Computed values

DFT (r2SCAN) run on Zr2N [P42/mnm] finished: ΔEf = -1.4 eV per atom
DFT (PBE) run on LaIrSi3 [I4mm] finished: ΔEf = -0.9 eV per atom
DFT (PBE) run on VTiSi₄ [P2/c] finished: ΔEf = -0.5 eV per atom
DFT (LDA) run on NbTaN₂ [Pmm2] finished: ΔEf = -1.6 eV per atom
DFT (LDA) run on MoWO₆ [Pmn2₁] (remark: doubtful: it includes the strain energy of another functional's geometry) finished: ΔEf = -2.3 eV per atom
r2SCAN+rVV10 run on BAs [P6₃/mmc] finished: ΔEf = 0.3 eV per atom
DFT (LDA) run on RhMnP₄ [P2/m] finished: ΔEf = -0.7 eV per atom
PET-MAD-S 1.6 (machine-learned potential) run on TaNbRu2 [P4/mmm] finished: ΔEf = -0.3 eV per atom